First-principles data

Crystal & Functional & Result \\
\hline
homogeneous gas-phase protolytic reaction between WCl6 and CH3CH2OH producing W(CH3CH2O)Cl5 and HCl & ωB97X-D3(BJ) & W-O distance (new bond, first product) 1.80 angstrom; Mayer's bond order for the new tungsten-oxygen bond in the first-listed product 1.33; Hirshfeld charge q(W) in the first product 0.62 e; H-Cl distance (new bond, second product) 1.28 angstrom; Mayer bond order of the new H-Cl bond in the second product 0.99 \\
gas-phase protolysis WH(CH3O)Cp2 + CH3OH → W(CH3O)2Cp2 + H2 & ωB97X-D3(BJ) & W-O distance (new bond, first product) 2.02 angstrom; Mayer's bond order for the new tungsten-oxygen bond in the first-listed product 0.87; Hirshfeld charge q(W) in the first product 0.45 e; second-product H–H separation for the newly formed bond 0.76 angstrom; Mayer bond order of the new H-H bond in the second product 1.00 \\